Formula; Symmetry; Theory; Remark; N(E) within ~0.2 eV of E_F [states/eV per atom]
Nb3Sb; Pm-3n; DFT-r2SCAN; doubtful; 0.428